Calculated properties

When tetragonal In2KTe4Tl [#97] is calculated with r²SCAN+rVV10, the m_h* (ab plane) is 0.67 m0 and the hole mass parallel to the c-axis is 1.6 m0.
When monoclinic F6KNa2Tl3 [#12] is calculated with r2SCAN, the effective hole mass parallel to b is 2.4 m0, the hole mass m_h at 11 degrees from [101] is 4.0 m0 and the hole mass 22° off the c-axis is 16 m0.
We ran r2SCAN on tetragonal Ba2Cu2F2SeTe [#99] and found that its m_h* (ab plane) is 0.57 m0.
We ran r²SCAN+U on Bi2CuFeO6 [R3] and found that its m_h* (ab plane) is 1.1 m0 and its hole mass parallel to the c-axis is 1.6 m0.
When trigonal CsPb2RbSb2 [#156] is calculated with r²SCAN+rVV10, the m_h* (ab plane) is 0.41 m0 and the hole mass parallel to the c-axis is 0.31 m0.
When monoclinic CrCuHfS4 [#10] is calculated with r2SCAN, the hole mass m_h at 4 degrees from [101] is 0.18 m0, the hole mass m_h at 6 degrees from [10−1] is 1.1 m0 and the effective hole mass parallel to b is 1.1 m0.
We ran r²SCAN+rVV10 on triclinic C10H12FeN6O2PdS4 [#2] and found that its hole mass m_h at 3 degrees from [1−10] is 0.54 m0 and its effective hole mass along a direction tilted 4° from the normal to the a–b plane is 0.88 m0.
When monoclinic CoF5Sb [#15] is calculated with r²SCAN+U, the hole mass 7° off the c-axis is 9.0 m0, the effective hole mass along a direction tilted 7° from the normal to the b–c plane is 26 m0 and the effective hole mass parallel to b is 40 m0.
We ran r2SCAN on monoclinic Cs5O6Pu [#12] and found that its hole effective mass along [101] is 1.8 m0, its effective hole mass parallel to b is 2.3 m0 and its hole mass m_h at 2 degrees from [10−1] is 4.5 m0.
We ran r²SCAN+rVV10 on C13H13NO5 [Pc] and found that its hole mass 2° off the c-axis is 4.2 m0, its effective hole mass parallel to b is 22 m0 and its effective hole mass along a direction tilted 2° from the normal to the b–c plane is 33 m0.
We ran r²SCAN+U on trigonal F9Mn2PbRb3 [#164] and found that its m_h* (ab plane) is 3.3 m0 and its hole mass parallel to the c-axis is 24 m0.
When orthorhombic Cl6Rb2V [#71] is calculated with r²SCAN+U+rVV10, the hole mass parallel to the c-axis is 2.9 m0, the hole effective mass along the a axis is 3.6 m0 and the effective hole mass parallel to b is 5.3 m0.
We ran r²SCAN+rVV10 on monoclinic BrCl6Ru [#15] and found that its hole mass m_h at 17 degrees from [10−1] is 4.5 m0, its hole mass m_h at 19 degrees from [101] is 7.0 m0 and its effective hole mass parallel to b is 7.5 m0.
When BaSrY4O8 [Pmc21] is calculated with r2SCAN, the effective hole mass parallel to b is 2.6 m0, the hole effective mass along the a axis is 3.5 m0 and the hole mass parallel to the c-axis is 3.8 m0.
When tetragonal Ag4O5Te [#87] is calculated with r2SCAN, the m_h* (ab plane) is 4.2 m0 and the hole mass parallel to the c-axis is 1.5 m0.
We ran r²SCAN+rVV10 on monoclinic Br4F2Rb2Th [#12] and found that its hole mass m_h at 21 degrees from [101] is 0.67 m0, its hole mass m_h at 17 degrees from [10−1] is 5.0 m0 and its effective hole mass parallel to b is 6.5 m0.
We ran r2SCAN on orthorhombic Dy2O4SeSi [#57] and found that its effective hole mass parallel to b is 0.33 m0, its hole effective mass along the a axis is 20 m0 and its hole mass parallel to the c-axis is 25 m0.
When orthorhombic CsCuHfSSe2 [#63] is calculated with r²SCAN+rVV10, the hole effective mass along the a axis is 0.26 m0, the hole mass parallel to the c-axis is 0.85 m0 and the effective hole mass parallel to b is 12 m0.
We ran r²SCAN+U+rVV10 on monoclinic Mn4(C2O4)(PO4)2·2H2O [#14] and found that its effective hole mass parallel to b is 1.0 m0.
We ran r2SCAN on AuCrSnS3 [Cmcm] and found that its effective hole mass parallel to b is 1.1 m0, its hole effective mass along the a axis is 1.3 m0 and its hole mass parallel to the c-axis is 2.1 m0.
When C8H10ClN3O [P-1] is calculated with r²SCAN+rVV10, the hole mass m_h at 16 degrees from [1−10] is 6.7 m0 and the effective mass of holes at 24° to the a-axis is 16 m0.
We ran r²SCAN+rVV10 on monoclinic AgBr6Na5 [#12] and found that its hole mass m_h at 5 degrees from [101] is 1.2 m0, its effective hole mass parallel to b is 3.0 m0 and its hole mass m_h at 5 degrees from [10−1] is 18 m0.
When tetragonal FeIn2Te4 [#82] is calculated with r²SCAN+rVV10, the m_h* (ab plane) is 2.5 m0 and the hole mass parallel to the c-axis is 21 m0.
When C34H26 [P-1] is calculated with r²SCAN+rVV10, the hole mass m_h at 14 degrees from [110] is 2.8 m0, the hole mass m_h at 26 degrees from [1−10] is 5.5 m0 and the hole mass m_h at 11 degrees from [01−1] is 21 m0.
When C8H12BGaIN4S2 [C2/m] is calculated with r²SCAN+rVV10, the hole mass 16° off the c-axis is 4.7 m0, the effective hole mass along a direction tilted 16° from the normal to the b–c plane is 9.2 m0 and the effective hole mass parallel to b is 11 m0.
We ran r2SCAN on LiMgPO4 [Pnma] and found that its effective hole mass parallel to b is 1.9 m0, its hole effective mass along the a axis is 4.0 m0 and its hole mass parallel to the c-axis is 7.2 m0.
When LiAg2PuO4 [P2/m] is calculated with r2SCAN, the effective hole mass parallel to b is 1.6 m0, the hole effective mass along the a axis is 5.3 m0 and the hole effective mass m_h* normal to the (001) plane is 17 m0.
When rhombohedral ordered SrTe0.5S0.5 [#166] is calculated with r²SCAN+rVV10, the m_h* (ab plane) is 0.61 m0 and the hole mass parallel to the c-axis is 1.3 m0.
We ran r²SCAN+rVV10 on K6GaP5 [Pmmn] and found that its hole effective mass along the a axis is 0.55 m0 and its effective hole mass parallel to b is 2.7 m0.
We ran r²SCAN+rVV10 on triclinic CmBr4 [#2] and found that its effective mass of holes at 3° to the a-axis is 1.1 m0, its hole mass m_h at 23 degrees from [1−1−1] is 11 m0 and its effective hole mass along a direction tilted 15° from the normal to the a–b plane is 24 m0.
When C32H24Cl2Cu2N4O6 [P-1] is calculated with r²SCAN+rVV10, the hole mass m_h at 15 degrees from [011] is 22 m0.
When Rb3Bi2Cl6F3 [P-3m1] is calculated with r²SCAN+rVV10, the m_h* (ab plane) is 2.7 m0 and the hole mass parallel to the c-axis is 0.70 m0.